Calculated properties

Ca2MgRuO6 [P21/c] by r2SCAN → theoretical full band gap of the gapped spin channel 1.49 eV
copper cobalt gallium sulfide CuCo4GaS8 [F-43m, No. 216] by r2SCAN → Vzz(Cu) 0.00 ×10²¹ V/m², Vzz(Co) -2.84 ×10²¹ V/m², electric field gradient asymmetry η at the cobalt nucleus 0.00, absolute value of the nuclear quadrupole coupling constant of cobalt 28.9 MHz, max. NQR freq. (Co) 6.18 MHz, Vzz(Ga) 0.00 ×10²¹ V/m²
manganic carbonate [P1, No. 1] by r2SCAN+U → elastic tensor component C45 -3.2 GPa, elastic tensor component C46 0.8 GPa, elastic tensor component C56 -0.5 GPa
scandium titanium phosphide Sc5TiP6 [C2/m, No. 12] by r2SCAN → average QTAIM charge of Sc 1.69 e, average QTAIM charge of Ti 1.64 e, average QTAIM charge of P -1.68 e
Ta2Ni9Cu [P4/mmm] by r2SCAN → net spin moment with SOC 0.41 μB per formula unit
C14H12CdN4OS2 [C2/c, No. 15] by r2SCAN+rVV10 → E(VB) − E(VB−1) 0.00 eV
Ba-Pt-Au-In compound Ba8Pt2AuIn [P2/m, No. 10] by r2SCAN → number of 5s electrons per indium atom in filled states 1.8, occupied In 5s band center relative to the Fermi level -5.14 eV, number of 5p electrons per indium atom in filled states 3.2, occupied In 5p band center relative to the Fermi level -0.86 eV
lanthanum aluminum germanide La2AlGe2 [C2/c, No. 15] by r2SCAN → m(La) 0.12 μB
Ba-Sc-Bi compound BaSc2Bi2 [I4/mmm, No. 139] by r2SCAN+rVV10 → density of states at the Fermi level 0.50 per eV per atom
tungsten molybdenum silicide W2Mo3Si3 [Ibam, No. 72] by r2SCAN → small-sphere absorption in water over the 400–700 nm range 11 μm²/μm³, small-sphere absorption in water over the 700–1350 nm range 3.7 μm²/μm³
CuYSrTeSe2 [Cmcm, No. 63] by r2SCAN+rVV10 → ΔHf -1.66 eV per atom
Y-Rh-Ag compound Y3RhAg2 [Cmmm, No. 65] by r2SCAN → first-neighbor distance r(Y–Rh) 2.97 Å, first-neighbor distance r(Y–Ag) 3.04 Å
yttrium indium selenide Y2InSe [R-3m, No. 166] by r2SCAN+rVV10 → Vzz(Se) -0.30 ×10²¹ V/m², electric field gradient asymmetry η at the selenium nucleus 0.00
Y-Mn-Fe compound Y2MnFe [R3m, No. 160] by r2SCAN+rVV10 → average QTAIM charge of Y 1.05 e, average QTAIM charge of Mn -0.90 e, average QTAIM charge of Fe -1.21 e
BiCa4AsBr2 [P2/m, No. 10] by r2SCAN+rVV10 → ΔHf -1.62 eV per atom
cesium actinium uranium selenide Cs4AcU3Se8 [R-3m, No. 166] by r2SCAN+rVV10 → energy separation between the spin-up and spin-down valence band maxima 2.38 eV, onset of opposite-spin states above the bottom of the conduction band 0.27 eV
potassium thallium bromide K4TlBr5 [Immm, No. 71] by r2SCAN+rVV10 → first-neighbor distance r(K–Br) 3.26 Å, first-neighbor distance r(Tl–Br) 3.28 Å
Mg-Pt-In compound Mg2Pt4In3 [Cmce, No. 64] by r2SCAN → mean Mg Bader volume 7.0 Å^3, mean Pt Bader volume 26.2 Å^3, mean In Bader volume 18.0 Å^3
barium bismuth oxide Ba3Bi2O7 [I4/mmm, No. 139] by r2SCAN (remark: metallic, and in good metals electrons carry most of the heat) → B/G 2.02, speed of longitudinal sound waves 4.85 km s⁻¹, transverse sound velocity 2.65 km s⁻¹, Debye velocity 2.95 km s⁻¹, ΘD 338 K, κ_min 0.83 W/mK
barium actinium iron oxide BaAc3Fe4O12 [Amm2, No. 38] by r2SCAN+U → ΔHf -2.68 eV per atom
C26H24MnN6O2S2 [P-1, No. 2] by HSE06 → theoretical energy gap 3.40 eV
CaMn4In8 [I4/mmm] by r2SCAN → absolute value of the nuclear quadrupole coupling constant of manganese 17.8 MHz, max. NQR freq. (Mn) 5.35 MHz
SrFe2(SeO3)4 [P2/m] by r2SCAN+U → electron effective mass m* 29.00 m_e
thallium copper zirconium fluoride TlCu2ZrF8 [C2/m, No. 12] by HSE06 → magnitude of the largest Cu magnetic moment within atomic spheres 0.43 μB